Computed values

Within PET-OMAD-S (machine-learned potential), Ga-site Al in Ti<sub>2</sub>GaN MAX phase (1-in-8 replacement) is found to have a ΔE<sub>sub</sub> of 0.2 eV.
Within LDA, Ge substituting for In in Mg2AgInTe4 (space group I-42m) (1 in 4) is found to have a calculated largest gap near E<sub>F</sub> of 0.406 eV and a calculated occupied-unoccupied gap of 0.000 eV.
a (101)-oriented Ga2 Mo1 Ti2 surface (space group P4/mbm) (film thickness 12.1 Å) was studied in HSE06, where its vacuum work function equals 4.0 eV.
Within r2SCAN, Sn-site Ge in In2 Rh2 Sn1 (space group P4/mbm) (1-in-6 replacement) is found to have a ΔE<sub>sub</sub> of 0.2 eV.
Within PBEsol, a (010)-oriented Al2 C4 Ta1 Ti1 surface (space group C2/m) (film thickness 4.6 Å) is found to have a density of states within about 0.2 eV of the Fermi energy of 0.496 states/eV per atom.
a (100)-oriented Ta1 Ti1 W4 surface (space group Cmmm) (film thickness 6.7 Å) was studied in HSE06, where its density of states within about 0.2 eV of the Fermi energy equals 0.883 states/eV per atom.
S-site Br (site 8 of 10) in Hf2 S10 Ti2 Zr1 (space group P3m1) (1-in-30 replacement) was studied in MACE-MPA-0 (machine-learned potential) (remark: doubtful: it includes the strain energy of another functional's geometry), where its ΔE<sub>sub</sub> equals 0.0 eV.
Within Stillinger-Weber (force field), Cd3 Se1 Te4 Zn2 (space group R3m) is found to have an elastic stiffness coefficient c<sub>44</sub> of 18.60 GPa, a Hill-averaged Poisson ratio of 0.306, a longitudinal acoustic velocity (polycrystalline average) of 3.673 km s⁻¹, a transverse sound velocity v<sub>t</sub> of the polycrystalline aggregate of 1.942 km s⁻¹ and a Debye temperature from elastic constants of 207.2 K.
Ca1 N2 Sn1 (space group R-3m) was studied in r2SCAN, where its unit-cell parameter a equals 3.314 Å, its ρ equals 5.903 g/cc, its average nearest-neighbour interatomic distance equals 2.312 Å and its average nearest-neighbor distance around Sn (CN = 6) equals 2.259 Å.
Ga4 Mo1 Rh5 (space group P4/mmm) was studied in PET-OMAD-S (machine-learned potential), where its elastic stiffness coefficient c<sub>44</sub> equals 107.3 GPa, its Hill-averaged Poisson ratio equals 0.322, its longitudinal acoustic velocity (polycrystalline average) equals 5.398 km s⁻¹, its transverse sound velocity v<sub>t</sub> of the polycrystalline aggregate equals 2.767 km s⁻¹ and its Debye temperature from elastic constants equals 387.1 K.
Within r2SCAN, the (11-20) surface of Mg2RhSi (space group P63/mmc) (10.4 Å film) is found to have a surface energy σ of 1.4 J/m2.
a (10-10)-oriented Fe5 Sn1 surface (space group P-3m1) (film thickness 14.2 Å) was studied in HSE06, where its vacuum work function equals 3.6 eV.
Within PBEsol, Al3 P2 Sb1 (space group P-4m2) is found to have a calculated largest gap near E<sub>F</sub> of 0.541 eV and a calculated occupied-unoccupied gap of 0.541 eV.
Within PBEsol, Be1 Cr4 Ru8 Sn3 (space group Pm-3m) (remark: not the ground state) is found to have an E<sub>f</sub> of 0.0 eV per atom.
Co1 Ga3 Sc3 Sn2 (space group P-62m) was studied in PBEsol, where its elastic stiffness coefficient c<sub>33</sub> equals 162.9 GPa, its elastic stiffness coefficient c<sub>44</sub> equals 73.56 GPa, its Hill-averaged Poisson ratio equals 0.245, its longitudinal acoustic velocity (polycrystalline average) equals 4.976 km s⁻¹, its transverse sound velocity v<sub>t</sub> of the polycrystalline aggregate equals 2.890 km s⁻¹ and its Debye temperature from elastic constants equals 361.0 K.
Se-site S (next to 4 Cu) in Cu4 Se5 Te1 (space group Pmmn) (1-in-20 replacement) was studied in r2SCAN, where its ΔE<sub>sub</sub> equals -0.2 eV.
Within rev-vdW-DF2, a (001)-oriented Nb4 S2 Se2 Ta1 surface (space group C2/m) (film thickness 20.8 Å) is found to have a density of states within about 0.2 eV of the Fermi energy of 0.502 states/eV per atom.
Within HSE06, a (100)-oriented Au1 S2 Tl1 surface (space group P4/mbm) (film thickness 11.1 Å) is found to have an average nearest-neighbour interatomic distance of 2.587 Å, a film thickness (nucleus to nucleus) of 9.691 Å and a minimum atomic pair distance r<sub>min</sub> of 2.350 Å.
Within HSE06, a (11-20)-oriented Ge3 Ni1 Pt2 Ti3 surface (space group P3m1) (film thickness 4.1 Å) (remark: doubtful: it includes the strain energy of another functional's geometry) is found to have a surface energy σ of 2.0 J/m2.
NbMoCr2C2 (space group P4mm) was studied in PBEsol, where its volume equals 11 Å3/atom.
Mo4 Nb2 Ta1 W4 (space group C2/m) was studied in HSE06, where its density of states within about 0.4 eV of the Fermi energy equals 0.363 states/eV per atom.
a (100)-oriented Au1 Ca2 Pt1 surface (space group P2<sub>1</sub>/m) (film thickness 10.8 Å) was studied in SCAN+rVV10 (remark: doubtful), where its density of states within about 0.2 eV of the Fermi energy equals 0.357 states/eV per atom.
Within AM05, Hg substituting for Al (site 2 of 2) in D022 NbAl3 (space group I4/mmm) (1 in 27) is found to have a density of states within about 0.4 eV of the Fermi energy of 0.227 states/eV per atom.
Within HSE06, a (10-10)-oriented Au1 Mg4 Zn3 surface (space group R-3m) (film thickness 6.6 Å) (remark: doubtful: it includes the strain energy of another functional's geometry) is found to have a surface energy σ of 0.9 J/m2.